r²SCAN+D3(BJ) run on AlBN2 (Imm2) finished: longest N–neighbour distance in the first coordination sphere = 1.851 Å